HSE06 predicts that In_Cd in cubic MgCd3S4 (space group P-43m, No. 215) has an E(0/1+) - E_VBM of 2.65 eV and an E_CBM - E(0/1+) of 0.04 eV.